Calculated properties

Crystal  Symmetry  Theory  Density of states within about 0.4 eV of the Fermi energy [states/eV per atom]
Cu₃S₂Se  P3m1  PBE  0.795